Calculated properties

Formula  Symmetry  Theory  Effective mass of electrons [m_0]
Zn₂Cd₂S₂SeTe  No. 39  r2SCAN meta-GGA  0.13